Simulation summary

crystal; symmetry; system; lab value; functional; remark; result
half-Heusler TaFeSb; -; uniaxially strained by -3% along [110]; -; GGA-PBE; without LO-TO splitting; highest-frequency Γ mode without LO–TO splitting 282 cm^-1
trigonal Pt2In3; P-3m1, #164; -; -; GGA-PBE; -; ΔHf -0.47 eV/atom
cubic Sr2TiGeO6; Fm-3m, #225; cell parameters taken from Sr2HfGeO6; -; revPBE; doubtful; mh* (harmonic average over directions) 1.187 m_0
hexagonal CdZn2O3; P63mc, #186; -; -; GGA-PBEsol; -; ΔHf -1.32 eV/atom
tetragonal ScVCu2; P4/mmm, #123; -; -; SevenNet-l3i5 (machine-learned potential); -; ΔHf 0.00 eV/atom
hcp Cu; P63/mmc; -; Cu (Fm-3m): shear modulus 44 GPa (approximate value), Young's modulus 129.8 GPa (isotropic); GGA-PBEsol; -; "density of electronic states g(E) within roughly 0.2 eV on either side of the Fermi level 0.321 states/eV per atom; mean Fermi speed 10.02 10⁵ m/s; shear modulus (VRH average) 57.60 GPa; polycrystalline Young's modulus (Hill) 154.7 GPa; c11 247.1 GPa; c12 141.8 GPa"
antifluorite K2O; Fm-3m, #225; -; -; GGA-PBEsol; -; K0 31 GPa
monoclinic SbFe7O12; Cm, #8; -; -; PBE+U; -; maximum local spin moment 4.280 μ_B